DFT results

formula	space group	functional	double refraction	index of refraction (n)
Ca2NiWO6 (calcium nickel tungsten oxide)	P2_1/c, monoclinic	HSE06, on the structure from r²SCAN+U, of the electrons alone, at long wavelengths	0.022	2.097
Ga2Si2O7	P21/c	r²SCAN, of the electrons alone, at long wavelengths	0.033	1.742